At the mBJ level, BeCd3Te4 (P-43m) shows a calculated widest gap near the Fermi level of 2.122 eV and a calculated gap between filled and empty levels of 2.122 eV.
According to r2SCAN, the (11-20) surface plane of Cu3Ni (R-3m) (6.2 Å film) has a density of states within about 0.2 eV of the Fermi level of 0.650 states/eV per atom.
According to MS0, the (110) surface plane of Hf3Mg5 (P4/mmm) (8.8 Å film) (remark: doubtful: it includes the strain energy of another functional's geometry) has a surface energy of 1.21 J/m2.
At the r2SCAN+D3(BJ) level, the (110) surface plane of O3TiZn (P-1) (11.7 Å film) shows a calculated band gap of 3.45 eV. Measurements on bulk O3TiZn (R-3) find a band gap of 3.1 eV.
According to HSE06, selenium on the sulfur site (2-fold site) in In2S3 (I41md) (1 in 18) has a calculated widest gap near the Fermi level of 2.828 eV and a calculated gap between filled and empty levels of 2.828 eV. Experimentally, undoped In2S3 (β, I41/amd) has a band gap of 2.1 eV (indirect).
At the MACE-MPA-0 (machine-learned potential) level, ordered Ti2Ge0.5Si0.5 (P4/mcc) shows an elastic constant C44 of 88.64 GPa, a Poisson's ratio (Hill average) of 0.275, a longitudinal speed of sound in a polycrystal of 7.070 km/s, a transverse speed of sound in a polycrystal of 3.940 km/s and an elastic Debye temperature of 520.7 K.
According to LDA, the neutral antimony vacancy in Co4Sb12Sn (Im-3) (34-atom cell, from the pure elements) (remark: doubtful) has a formation energy of -0.80 eV.
At the optB88-vdW level, a neutral Se vacancy (site 1 of 2) in TiMoSeTe3 (P3m1) (36-atom cell) shows a density of states within about 0.4 eV of the Fermi level of 0.582 states/eV per atom.
At the r2SCAN+rVV10 level, Sb substituting for Te in SnMoSe3Te (P3m1) (1 in 4) shows a lattice constant a of 3.617 Å, a lattice constant c of 12.62 Å, a mean distance from the doped site to its 3 nearest neighbours of 2.797 Å and a change in volume per atom of -1.839 %.
According to MS2, IrSF (P3m1) has a mean electron effective mass of 1.26 m_e.
According to HISS, the (010) surface plane of Cl3RbSn (Amm2) (19.0 Å film) (remark: doubtful: the cells may differ in a second way, such as a distortion that only some of them made, so their differences needn't come from the stated change) has a calculated band gap of 2.78 eV.
At the HSE06 level, antimony on the cadmium site in Cd2O3Zn (Imm2) (1 in 10) shows a calculated widest gap near the Fermi level of 1.306 eV and a calculated gap between filled and empty levels of 0.000 eV.
At the rev-vdW-DF2 level, S4SnTi (C2/m) shows a density of states within about 0.4 eV of the Fermi level of 0.253 states/eV per atom.
According to HSE06, Rh2ZnGe (P4/mmm) has a calculated band gap of 0.00 eV.
At the LDA level, the neutral aluminum vacancy (next to 11 Al and 1 In) in Al8In (I4/mmm) (27-atom cell, Al-rich) (remark: doubtful: it includes the strain energy of another functional's geometry) shows a formation energy of 0.40 eV.
According to r2SCAN, iron on the platinum site (next to 3 Ca, 3 In, 1 La and 4 Pt) in CaIn2LaPt4 (P-6m2) (1 in 16) has a density of states within about 0.4 eV of the Fermi level of 0.465 states/eV per atom, a spin polarisation near the Fermi level of -11.99 % and a largest spin moment on one atom of 3.030 μB.